Calculated properties

r²SCAN predicts that monoclinic BaSc2O4 [#15] has a shear modulus of 66 GPa and a Young's modulus of 169 GPa.
r²SCAN predicts that orthorhombic Au3AlO4 [#65] has a shear modulus of 62 GPa and a Young's modulus of 165 GPa.
r²SCAN+rVV10 gives orthorhombic CdGeN2 [#33] a shear modulus of 75 GPa and a Young's modulus of 195 GPa.
r²SCAN+rVV10 gives Cr2SeSI2 [P21/m] a shear modulus of 21 GPa and a Young's modulus of 51 GPa.
r²SCAN+U predicts that MnGeO4 [Pmn21] has a shear modulus of 138 GPa and a Young's modulus of 350 GPa.
r²SCAN predicts that Co2GeS4 [I-4] has a shear modulus of 31 GPa and a Young's modulus of 78 GPa.
r²SCAN gives selenospinel CuRh2Se4 a shear modulus of 24 GPa and a Young's modulus of 67 GPa.
r²SCAN gives rhombohedral CoPd5Ge3 [#160] a shear modulus of 48 GPa and a Young's modulus of 130 GPa.
r²SCAN+U+rVV10 predicts that Ca3Cu8O11 [Pmmn] has a shear modulus of 35 GPa and a Young's modulus of 90 GPa.
r²SCAN predicts that Hf3IrC2 [P63/mmc] has a shear modulus of 117 GPa and a Young's modulus of 297 GPa.
r²SCAN+rVV10 predicts that monoclinic AgFe2SnC2O4F12 [#12] has a shear modulus of 21 GPa and a Young's modulus of 55 GPa.
r²SCAN predicts that rhombohedral Ba2Ni17 [#166] has a shear modulus of 63 GPa and a Young's modulus of 162 GPa.